orthorhombic potassium copper neptunium sulfide (KCuNpS3) (Cmcm, orthorhombic) was studied in r2SCAN, where its G-modulus equals 21 GPa and its Young's modulus of elasticity equals 52 GPa.

The (001) surface of Ga19Sn5IrO40 (Cm) was studied in r2SCAN, where its surface energy γ equals 1.34 J/m^2.

aluminate sodalite Sr4Al6O12Se was studied in an estimate of Ce³⁺'s light (r2SCAN+U ΔSCF and a learned potential's force constants, scaled to measurement), where its estimated Ce³⁺ 5d→4f emission energy equals 3.66 eV.

Within HSE06, orthorhombic La2MgTe3Se (Pnma, orthorhombic) is found to have a net magnetization of 0.00 μB per atom.

Within r2SCAN+rVV10, the (103) surface of YBi2O6 (I4/mmm) is found to have a surface energy γ of 0.79 J/m^2.

trigonal CdAs2O6 (P321, trigonal) was studied in HISS, where its calculated bandgap energy E_g from HISS equals 3.35 eV and its calculated smallest vertical gap relative to the band gap E_g, both from HISS equals 0.10 eV.

rhombohedral scandium tantalum nitride (Sc7Ta8N16) (R-3m, rhombohedral) was studied in r2SCAN, where its ΔH_f equals -1.74 eV per atom.

orthorhombic lithium copper chloride (Li3CuCl4) (Pmn21, orthorhombic) was studied in r2SCAN, where its average volume per atom equals 20.1 Å3/atom.

Within HSE06, rhombohedral ordered InTe0.5Se0.5 (R3m, rhombohedral) is found to have a calculated energy band gap of 0.94 eV.

Within r2SCAN, a (0 0 1)-oriented surface of orthorhombic zirconium gallium germanide (ZrGa2Ge) (Amm2, orthorhombic) is found to have a surface energy γ of 1.19 J/m^2.

Within HSE06, monoclinic PbCu12Be5Ge6Se24 (C2, monoclinic) is found to have a ρ of 5.46 g/cm^3 and a decomposition energy ΔE_d (compound minus competing phases) of 41 meV/atom.

monoclinic LiGeSi2As3 (C2/m, monoclinic) was studied in r2SCAN+rVV10, where its Wulff-averaged surface energy equals 0.41 J/m^2, its area fraction of the dominant facet family in the Wulff shape equals 32 %, its flatness of the Wulff construction equals 1.28, its elongation of the Wulff polyhedron equals 2.48, its Wulff shape sphericity Ψ equals 0.79 and its energy of formation of a 5 nm nanocrystal equals -0.133 eV per atom.

Within r2SCAN, triclinic Mg2S2Cl3 (P-1, triclinic) is found to have a ΔH_f of -1.55 eV per atom.

A (11-20)-oriented surface of trigonal strontium zinc fluoride (SrZn2F6) (P-31m, trigonal) was studied in r2SCAN, where its surface energy γ equals 0.63 J/m^2.

SrLaYScO5Cl (P4/nmm) was studied in r2SCAN+rVV10, where its bulk modulus B_0 equals 108 GPa.

rhombohedral potassium barium copper phosphide (KBa8Cu8P8) (R3m, rhombohedral) was studied in r2SCAN+rVV10, where its calculated energy band gap equals 0.00 eV.

tetragonal lithium magnesium indium oxide (LiMg2InO4) (I-4m2, tetragonal) was studied in r2SCAN+rVV10, where its calculated energy band gap equals 3.01 eV.

Within r2SCAN+rVV10, Ba2Ir (P-3m1) is found to have a ρ of 6.10 g/cm^3, a decomposition energy ΔE_d (compound minus competing phases) of 148 meV/atom, a cohesion energy of 4.10 eV per atom and a DOS at E_F of 0.74 per eV per atom.

trigonal zirconium tantalum carbide (Zr3Ta8C7) (P-3m1, trigonal) was studied in r2SCAN, where its average volume per atom equals 13.6 Å3/atom.

hexagonal tantalum iron silicide (Ta2Fe3Si) (P63/mmc, hexagonal) was studied in r2SCAN, where its net magnetization equals 0.00 μB per atom.

AgInSiSe4 (I-4) was studied in r2SCAN, where its ρ equals 4.87 g/cm^3, its decomposition energy ΔE_d (compound minus competing phases) equals 6 meV/atom and its cohesion energy equals 3.39 eV per atom.

orthorhombic Cs4NaBiNbO3 (Cmc21, orthorhombic) was studied in r2SCAN+rVV10, where its ΔH_f equals -1.52 eV per atom.

Within r2SCAN+rVV10, triclinic CsSe4S5 (P1, triclinic) is found to have a ρ of 3.41 g/cm^3 and a cohesion energy of 2.94 eV per atom.

CuHfNSe (R-3m) was studied in HSE06, where its calculated energy band gap equals 1.16 eV.